Calculated properties

r2SCAN meta-GGA predicts that Zn2OS in Cm has a cell volume per atom of 15 Å³/atom.
PET-OMat-S (machine-learned potential) gives fluorite-type LaH2 (+1% biaxial strain parallel to (110)) a strain-induced change in total energy of 1.229 meV atom⁻¹ and an average in-plane normal stress (+ tensile, − compressive) of 1.264 GPa.
HSE06 hybrid DFT predicts that B19 TiPt (-1% biaxial strain parallel to (001)) has a softest optical mode frequency at q = 0 (negative if unstable) of 76.11 cm^-1.
MACE-MPA-0 (machine-learned potential) gives Ca2MgS3 in Immm a softest optical mode frequency at q = 0 (negative if unstable) of 17.93 cm^-1.